Computed values

r²SCAN predicts that an I atom occupying a Se lattice site (ISe) (site 1 of 7) in a sheet of ordered In$_{0.25}$Ga$_{0.75}$Se$_{0.875}$S$_{0.125}$ (1/14 substitution) has a substitutional energy of 1.72 eV. LDA+U predicts that tetragonal BaO$_2$ (space group #139) has a computed widest DOS gap near the Fermi level E$_F$ of 1.991 eV and a computed HOMO-LUMO gap of 1.991 eV. GGA-PBEsol gives orthorhombic Ag$_2$TiTe$_3$ (silver titanium telluride) (space group #36) an average volume per atom of 30.0 Å^3/atom. MVS predicts that cubic MnHg$_3$Se$_4$ (manganese mercury selenide) (space group #215) has a near-Fermi-level density of states (DOS, window half-width ≈ 0.4 eV) of 0.008 states/eV per atom and a max. atomic spin moment m$_s$ of 4.414 μ_B. vdW-DF-cx predicts that Pt substituting for Ru in RuCo2Al3 (space group P4/mmm) (1 in 4) has a near-Fermi-level density of states (DOS, window half-width ≈ 0.4 eV) of 0.444 states/eV per atom. SevenNet-l3i5 (machine-learned potential) gives Zn5CdB2P2O14 (space group P1) an energy relative to the composition-weighted average of Zn$_3$BPO$_7$ and Cd$_3$BPO$_7$ in their Cm forms of -1.010 meV atom⁻¹. GGA-PBEsol predicts that a Bi atom occupying a La lattice site (BiLa) in monoclinic LaSbO$_4$ (space group #15) (1/8 substitution) has a substitutional energy of 5.88 eV. MVS predicts that a neutral missing In atom (VIn) (site 5 of 5) in trigonal ScIn$_5$N$_6$ (scandium indium nitride) (space group #156) (36-atom supercell) has a net spin magnetic moment per cell of 2.904 μ_B and a max. atomic spin moment m$_s$ of 0.580 μ_B.